| Crystal | Space group | Functional | Remark | E − E(Pbcn) [meV/atom] |
|---|---|---|---|---|
| tetragonal GeO2 | - | revPBE+D3 | - | -17.44 |
| In2O3 | Pnma | RPBE | doubtful: it includes the strain energy of another functional's geometry | 191.1 |